First-principles data

Formula; Functional; Remark; Density [g cm⁻³]
melt-quenched amorphous SnInZrZnOx (Sn:In:Zr:Zn = 36:35:17:12); r2SCAN+rVV10; a learned potential made the glass; 6.40